crystal; space group; system; method; remark; magnetic moment [μB per atom]
intermetallic NbFeNi₂; P4/mmm; -; DFT-LDA; -; 0.1
intermetallic LaMn₂; Fd3̄m; -; SOGGA; not the ground state; 1.3
intermetallic CoNiFeCu; Pmm2; 1:1 superlattice; r2SCAN meta-GGA; -; 1.3
europium zinc silicide (EuZnSi); P6₃/mmc; -; DFT (PBEsol); -; 2.3